Computed values

Compound & Space group & Case & Method & Remark & a_iso(⁷³Ge) [MHz] & ⁷³Ge axial hyperfine parameter b (defined by A∥ = a + 2b) [MHz] \\
\hline
diamond-cubic germanium & No. 227 & S-vacancy complex, at the measured lattice, charge +1, spin 1/2, about Cs symmetry, nucleus: Ge with 4 Ge at 2.44 to 2.48 Å, 5.85 Å from the atom with the most spin, mean of 2 alike & r2SCAN on HSE06 geometries & probably depends on the cell's size; sensitive to the k-mesh; rough, as it's sensitive to the k-mesh; the isotropic part lacks core polarization & -11.1 & -2.26 \\